With PBE, we obtain for Li2OsFeN6 [R-3, No. 148] a volume of 9.6 Å^3/atom.
Calculations on CuNbS3 [R3c, No. 161] with PBEsol yield a volume of 18.0 Å^3/atom.
Calculations on TiCuAl2 [Imm2, No. 44] (uniaxial strain ε = +4.5% along [010]) with PBEsol yield a volume of 15.0 Å^3/atom.
Calculations on SnPb2Ge3 [I-4m2] (+4.5% uniaxial strain along [100]) with PBEsol yield a volume of 31.1 Å^3/atom.